Simulation summary

cubic Y2O3 in Ia-3, No. 206, yttrium-site germanium paired with yttrium-site aluminum, charge -1, C1 symmetry, atom: the defect's Al, with 4 O as neighbours / DFT-r2SCAN / on-site force constant along the stiffest axis (all other atoms fixed): 22.4 eV/Å² / on-site force constant along the intermediate principal axis (all other atoms fixed): 18.8 eV/Å² / lowest eigenvalue of the single-atom Hessian (all other atoms frozen): 16.6 eV/Å²
4H-SiC in P63mc, No. 186, silicon-site boron paired with carbon-site boron, 4H polytype, charge -1, Cs symmetry, atom: the defect's B nearest to C, with 3 C and 1 B as neighbours / DFT-r2SCAN / on-site force constant along the stiffest axis (all other atoms fixed): 17.0 eV/Å² / on-site force constant along the intermediate principal axis (all other atoms fixed): 16.4 eV/Å² / lowest eigenvalue of the single-atom Hessian (all other atoms frozen): 12.5 eV/Å²